Calculated properties

gaseous ZrCl(OMe)3, name: chlorotrimethoxozirconium / binary-encounter-Bethe (BEB) theory on Hartree-Fock orbitals with an ωB97M-V threshold (remark: not checked against measurements) / total electron ionization cross section at 12 eV 0.213 Å² / total electron ionization cross section at 15 eV 1.95 Å²
amorphous multicomponent oxide with In, Ga and Zn cations in a mole ratio of 2:1:3, Ga atom (bonded to 5 O at 1.81 to 2.24 Å), pristine, quenched model 5 / DFT (r2SCAN) (remark: such values missed their lab check; a learned potential made the glass) / ⁷¹Ga quadrupole coupling C_Q (eQV_zz/h) -28.6 MHz / asymmetry parameter of the nuclear quadrupole interaction 0.80
amorphous HfO2 with 6.7 F per nm², ligand transfer F* + GaCl3 → Cl* + GaFCl2, which hands Cl to a top Hf atom (originally bonded to 5 F and 1 O), 1.19 nm² cell / HSE06-D3(BJ)//r2SCAN+rVV10 (remark: not checked against measurements; one patch of a glass that a learned potential made; the surface is metastable, as it has a lower form) / E_ads before reaction (negative = bound) -1.70 eV / energy of reaction between the separated reactants and the separated products 0.56 eV / reaction energy from the separated reactants to the adsorbed products, before desorption -1.15 eV / desorption energy (E_des) of the gas-phase product 1.71 eV
OH-terminated amorphous SiO2 (4.1 OH nm⁻²), band of the antisymmetric C-H stretch of CH2 bonded to C and N (one mode per cell) at the reacting site after the step O-H* + (O)2Hf(NEtMe)2* → (O)3Hf(NEtMe)* + HNEtMe (earlier: Hf(NEtMe)4 binds at O-H and loses NEtMe as HNEtMe, then the grafted group loses NEtMe as HNEtMe to another O-H), supercell cross-section 1.5 nm² / rev-vdW-DF2 (remark: not checked against measurements; one small patch, and a learned potential made the glass; the product may have lower forms) / IR intensity per cell from the dynamic dipole normal to the surface 14 km/mol
amorphous ternary oxide containing indium and gallium in a mole ratio of 1 to 5, O atom (bonded to 3 Ga; 2.09 Å from the defect) at interstitial H (charge -1; as a hydroxyl; nearest metals Ga at 2.3 Å, Ga at 2.7 Å, Ga at 2.7 Å, Ga at 2.7 Å and In at 2.8 Å) / DFT (r2SCAN) (remark: such values missed their lab check; a learned potential made the glass; metals trap two of the electrons, and in HSE06 such forms are almost never as stable as charge +1; includes a lasting rearrangement of the glass) / ¹⁷O quadrupolar coupling constant C_Q 5.02 MHz / asymmetry parameter of the nuclear quadrupole interaction 0.18
non-crystalline Ga2O3, Ga atom (bonded to 6 O; to 5 O without the defect; 2.58 Å from the defect) at interstitial H (charge -1; as a hydroxyl; nearest metals Ga at 2.4 Å, Ga at 2.4 Å, Ga at 2.6 Å, Ga at 2.6 Å and Ga at 2.6 Å) / DFT (r2SCAN) (remark: not checked against measurements; a learned potential made the glass; metals trap two of the electrons; includes a lasting rearrangement of the glass; without the cell's charged background, about 0.2 eV higher per unit of positive charge; with the core hole its sign may differ) / initial-state Ga 1s core-level binding energy shift relative to the Ga average in the defect-free film -0.33 eV / initial-state Ga 1s core-level shift (CLS) from the same atom's binding energy in the pristine structure 0.01 eV
the reaction SiH3N(CH3)2* → N(CH3)2* + SiH3* on Ni-terminated δ-Ni2Si(100) (axes b < a < c) precovered with 2.9 PF3 per nm², 1.05 nm² cell / harmonic transition-state theory on RPBE//rev-vdW-DF2 (remark: the layer rearranges into a higher form than its reference, and a lower one may exist; an adsorbed state may be short-lived; it may split as it lands; may be too fast, as any rise to the separated fragments isn't counted) / decadic logarithm of the forward rate coefficient in s⁻¹ at 200 °C 2.5 / decadic logarithm of the forward rate coefficient in s⁻¹ at 300 °C 4.3 / decadic logarithm of the forward rate coefficient in s⁻¹ at 400 °C 5.6
a 6-layer stack of BN in Ab Bc Ab Bc Ca Ab stacking, sites lettered from the bottom, anions in capitals / rev-vdW-DF2 (remark: not checked against measurements) / unit-cell parameter frozen at the single-layer value 2.509 Å / ΔV (top vacuum − bottom vacuum) 416.7 mV / 2D polarization Pz (+z upward, normal to the layers) 3.69 pC/m
amorphous InGaZnO4 with 6.9 OH per nm², surface O atom (bonded to Zn and Ga, and to Ga of the adsorbate; 0.5 Å below the adsorbate-free surface's top heavy atom) beside intact adsorbed Ga(NMe2)3, coverage 0.86 per nm² / r2SCAN on r2SCAN+rVV10 geometries (remark: one small patch, and a learned potential made the glass; the surface is metastable, as it has a lower form; a bond of the surface opens) / ground-state q_Bader(O) -1.28 e / Bader charge on O in the core-hole state, including the charge of the hole -0.78 e
initially bare α-Al2O3(0001), after replacing 10.2 O per nm² by S, 1.37 nm² cell / r2SCAN+rVV10 (remark: a rebuilt layer, which a real surface needn't reach; from a provisional projection) / baseline mean ICOHP per surviving Al–O back bond, prior to modification, surface Al that goes on to bond 1 added S -4.69 eV / ICOHP_avg,after of retained Al–O back bonds for surface Al coordinated by 1 added S -4.97 eV
CdTe [F-43m], under uniaxial tension along [211], all other stress components relaxed / DFT (r2SCAN) / elastic strain energy per atom under a tensile strain of 1% 0.4 meV/atom / elastic strain energy per atom under a tensile strain of 2.5% 2.7 meV/atom / elastic strain energy per atom under a tensile strain of 5% 10.9 meV/atom / elastic strain energy per atom under a tensile strain of 7.5% 24.3 meV/atom / elastic strain energy per atom under a tensile strain of 10% 42.7 meV/atom / elastic strain energy per atom under a tensile strain of 12.5% 65.7 meV/atom
wurtzite AlN [P63mc], Sb on N's site, charge -1, spin 1/2, about Cs symmetry, nucleus: N with 4 Al at 1.86 to 1.93 Å, 1.93 Å from the atom with the most spin / r2SCAN on HSE06 geometries / ¹⁴N nuclear quadrupole coupling constant -0.73 MHz / integrated spin magnetization in the atom's Voronoi volume 0.038 electrons
SiH3N(CH3)2 adsorbed on the CH3-precovered Si-terminated TaSi2(10-12) surface (7.9 CH3/nm²), cell cross-section 1.53 nm^2 / rev-vdW-DF2 (remark: the surface itself rearranges; an adsorbed state may be short-lived; it may split as it lands; the layer has a lower arrangement that the search missed) / d(C–N) in the adsorbate 1.46 Å / d(N–Si) in the adsorbate 1.74 Å / largest Si-H bond length inside the adsorbate 1.50 Å
β-Si3N4(0001) with surface densities of 6.0 nm⁻² for NH2 and 6.0 nm⁻² for NH, band of the Ru-C stretch of CH bonded to two C and Ru (2 modes per cell) at the reacting site after the step N-H* + RuCp2 → N-Ru(C5H5)* + CpH, supercell cross-section 1.5 nm² / r2SCAN+rVV10 (remark: the product may have lower forms) / average interatomic distance in the bonds that stretch 2.114 Å / Cartesian spring constant between the bonded atoms along the internuclear axis 8.6 eV/Å²
amorphous Ga-Zn oxide (Ga:Zn = 1:5), O atom (bonded to 1 Ga and 2 Zn; 3.01 Å from the defect) at an O vacancy (charge 0; the missing O was bonded to 1 Ga and 2 Zn; nearest metals Zn at 1.6 Å, Zn at 1.6 Å, Ga at 1.6 Å, Zn at 3.2 Å and Zn at 3.4 Å) / HSE06 on r2SCAN geometries (remark: such values missed their lab check; a learned potential made the glass; the sign means little, as η is near 1) / ¹⁷O quadrupolar coupling constant C_Q 4.64 MHz
Ni in place of one Ru atom in the top plane of the Ru(10-11) surface / rev-vdW-DF2 / Ni z-coordinate relative to the top atoms of the clean slab (positive towards vacuum) -0.06 Å / displacement Δr of Ni from its nominal lattice site 0.06 Å / nearest Ni–Ru separation 2.52 Å / net Bader charge of Ni -0.03 e / maximum host-atom displacement 0.04 Å
gaseous Ti(NMe2)3(O2CH)⁺, doublet, cation of: tris(dimethylamido)(formato)titanium / ωB97X-D3(BJ) / zero-point energy correction 7.376 eV
dissociation of adsorbed CH3C(CH2)OH into adsorbed CH3C(CH)OH and H on Ir(100) / RPBE//rev-vdW-DF2 / energy barrier for the surface reaction from the adsorbed initial state 0.41 eV / transition-state energy relative to the gas-phase reactant -0.20 eV
2D Si2SeTe (SnS prototype), top Si+Se, bottom Si+Te, fixed-lattice uniform reversal / DFT-LDA (remark: not checked against measurements; rough, as the gap is nearly or fully closed; the gap closes away from the polar form, so it's sensitive to the k-mesh) / FE switching barrier height 40.35 meV per 4-atom cell
isolated Zn adatom on θ-TaN (0001) whose next N sites are all taken by NH / transition-state theory on r2SCAN+rVV10 (remark: this method missed its lab check on barriers; the program warned about an electronic state; the slab's magnetism may be an artefact; an idealized termination; the prefactor is assumed, and may be tenfold off; only a scale, as the barrier is under 3 kT) / hopping rate per path in the easiest direction at 25 °C 2.4e+12 s⁻¹ / hopping rate per path in the easiest direction at 100 °C 3.7e+12 s⁻¹ / hopping rate per path in the easiest direction at 250 °C 6.4e+12 s⁻¹ / hopping rate per path in the easiest direction at 400 °C 9.3e+12 s⁻¹
clean W(110), ordered monolayer of the phosphonic acid C7H9O3P (R-PO(OH)2 → RPO3H* + ½ H2, R = benzyl), surface density 4.72 molecules per nm², 2 in each cell / optB88-vdW on rev-vdW-DF2 geometries (remark: not checked against measurements; noisy by about 0.05 eV) / substrate work function before coating 5.06 eV
amorphous multicomponent oxide with In, Ga and Zn cations in a mole ratio of 1:3:2, O atom (bonded to 2 Ga and 2 Zn; 2.53 Å from the defect) at an O vacancy with one H 2.6 Å away (charge -1; as H on metal; the missing O was bonded to 1 Ga and 3 Zn; the metals nearest to the vacant site are Ga at 1.5 Å, Zn at 1.7 Å, Zn at 1.8 Å, Zn at 3.0 Å and Ga at 3.3 Å) / DFT (r2SCAN) (remark: not checked against measurements; a learned potential made the glass; metals trap two of the electrons, and in HSE06 such forms are almost never as stable as charge +1; without the cell's charged background, about 0.2 eV higher per unit of positive charge; with the core hole its sign may differ) / initial-state O 1s core-level binding energy shift relative to the O average in the defect-free film 0.53 eV / initial-state O 1s core-level shift (CLS) from the same atom's binding energy in the pristine structure -0.45 eV
glassy GeSe2, reaction Se-Se + H2 → Se-H + H-Se of one molecule with one Se-Se bond, one 2.34 Å bond taken as representative, with the attacked Se bonded to 1 Se and 1 Ge and the leaving Se bonded to 1 Se and 1 Ge at an angle of 102° to the bond / r2SCAN+rVV10 (remark: this method missed its lab check on reaction energies; a learned potential made the glass) / reaction energy ΔE referenced to the isolated molecule and the bare glass, negative if favorable 0.15 eV
amorphous ternary oxide containing indium and gallium in a mole ratio of 2 to 1, O atom (bonded to 3 In; 3.58 Å from the defect) at interstitial H (charge -1; as a hydroxyl; nearest metals Ga at 2.4 Å, In at 2.5 Å, In at 2.7 Å, In at 2.9 Å and In at 3.0 Å) / DFT (r2SCAN) (remark: not checked against measurements; a learned potential made the glass; the structure isn't a minimum in HSE06; it may ionize in a larger cell; metals trap two of the electrons, and in HSE06 such forms are almost never as stable as charge +1; without the cell's charged background, about 0.2 eV higher per unit of positive charge; with the core hole its sign may differ) / initial-state O 1s core-level binding energy shift relative to the O average in the defect-free film -0.09 eV / initial-state O 1s core-level shift (CLS) from the same atom's binding energy in the pristine structure 0.18 eV